Simulation summary

Y2Sc3InN6 in Pm, neutral In-on-Sc antisite (site 2 of 3), 24-atom cell by HSE -> computed widest DOS gap near the Fermi level EF 1.840 eV, computed energy gap between occupied and unoccupied states 1.840 eV
W3Mo2S10, sheet by HSE -> computed widest DOS gap near the Fermi level EF 2.272 eV, computed energy gap between occupied and unoccupied states 2.272 eV